Computed values

[rev-vdW-DF2] β-Si₃N₄(101̄0) with 4.5 NH₂/nm² and 4.5 NH/nm², band of the scissor of NH2 bonded to Si (the lower in wavenumber of 2 such; one mode per cell) at the reacting site after the step N-H* + Hf(NMe2)4 → N-Hf(NMe2)3* + HNMe2, 1.3 nm² cell (remark: such values missed their lab check in r2SCAN+rVV10; the product may have lower forms): harmonic normal-mode frequency = 1515 cm^-1
[RPBE at r2SCAN's lattice] ZB GaAs, Ga_As-Si_As, charge -1, Cs symmetry, local vibrational mode: the 3rd highest of 3 (remark: the structure may be metastable in r2SCAN): harmonic wavenumber for a supercell of 64 lattice sites with single-k-point sampling = 313 cm^-1